DFT results

Calculations on MoO2Cl2 adsorbed on a full inhibitor layer of CF3C2H4SH (bound by CF3C2H4SH + OH* → C3H4SF3* + H2O; 2.7 per nm²), less one molecule per cell, on amorphous Al2O3 with 7.2 OH per nm² (1.11 nm² cell) with r2SCAN+rVV10 (remark: one patch of a glass that a learned potential made; the slab has a lower form) yield a closest Mo···S contact, Mo of the molecule to S of an inhibitor of 2.68 angstrom, a height of the precursor Mo atom above the topmost heavy atom of the undisturbed layer of -3.0 angstrom and an adsorbate net charge from Bader analysis of -0.28 e.